Calculated properties

- BeAg₂PbO₄ [I4̄]: optB88-vdW DOS near E_F (about ±0.2 eV) 0.435 states/eV per atom
- Ta₂VCrCo₂ [C2/m]: optB88-vdW (remark: doubtful: it includes the strain energy of another functional's geometry) enthalpy of formation -0.2 eV atom⁻¹